Calculations on a neutral Cu self-interstitial in MoCu3Te4 (space group P-43m) (32-atom host supercell, chemical potentials taken from the elemental phases) with PBEsol yield a formation energy of 0.5 eV. Calculations on an Ag3CuAl3(110) slab (space group I4mm) (6.3 Å slab) with HISS (remark: doubtful) yield a density of states within about 0.2 eV of the Fermi level of 0.267 states/eV per atom. Calculations on a B atom occupying an Al lattice site in In3Ga3Al2N8 (space group C222) (substituted fraction x = 1/4) with DD-r2SCANH yield a calculated widest gap near the Fermi level of 2.524 eV and a calculated gap between filled and empty levels of 2.524 eV. With PBEsol, we obtain for a neutral Al self-interstitial in Mg3Ag12Al (space group P4/mmm) (32-atom supercell) (remark: doubtful) a density of states within about 0.4 eV of the Fermi level of 0.311 states/eV per atom. Calculations on Sc substituting for Sr in SrLaCu2As2 (space group P-3m1) (1 in 4) with BLYP yield a density of states within about 0.4 eV of the Fermi level of 0.460 states/eV per atom. Calculations on an InGa3N2As2(11-20) slab (space group R3m) (5.4 Å slab) with PBEsol yield a calculated smallest direct gap of 0.628 eV. Calculations on Sb8Se5STe6 (space group Cm) with rev-vdW-DF2 yield a density of 6.098 g/cm³, a mean distance to the nearest neighbour of 2.909 Å, a lattice constant a of 39.12 Å, a lattice constant b of 4.175 Å, a lattice constant c of 7.237 Å and a β of the conventional cell of 93.49 °. With MS-PBEl, we obtain for ZrFe4Si2 (space group P42/mnm) (remark: doubtful: it includes the strain energy of another functional's geometry) a formation energy of -0.4 eV/atom. With r2SCAN, we obtain for B substituting for C (site 5 of 6) in HfTaNbC3 (space group P3m1) (1 in 24) a lattice constant a of 3.170 Å, a lattice constant c of 16.01 Å and a change in volume per atom of 0.438 %. With r2SCAN, we obtain for a ScAgF4(010) slab (space group P21/c) (7.8 Å slab) (remark: doubtful: it includes the strain energy of another functional's geometry) a surface energy of 0.7 J/m2. With PBEsol+DMFT, we obtain for Bi2InFeO6 (space group R3) a largest lasting moment of a d shell in the paramagnet of 4.719 μB and a largest instantaneous moment of a d shell of 4.745 μB. With PBEsol, we obtain for an As atom occupying a P lattice site in YFe2GeP (space group I4mm) (substituted fraction x = 1/5) a density of states within about 0.4 eV of the Fermi level of 0.703 states/eV per atom. Calculations on an Y2PdAs2(10-10) slab (space group P63mc) (14.7 Å slab) with PET-OMat-S (machine-learned potential) yield a surface energy of 1.4 J/m2. With r2SCAN, we obtain for a S atom occupying a Te lattice site (site 3 of 3) in magnesium telluride (space group R3m) (substituted fraction x = 1/12) a lattice constant a of 4.529 Å, a lattice constant c of 33.15 Å, a mean distance from the doped site to its 4 nearest neighbours of 2.526 Å and a change in volume per atom of -3.237 %. Calculations on a free-standing 2D crystal of NbSe2Cl2 (space group P-1) (2 ML) with r2SCAN+D3(BJ) yield an electron effective mass of 3.38 m_e. Calculations on RuTlTeO6 (space group P312) with mBEEF yield a density of states within about 0.4 eV of the Fermi level of 0.276 states/eV per atom, a spin polarisation near the Fermi level of -38.09 % and a largest spin moment on one atom of 1.225 μB.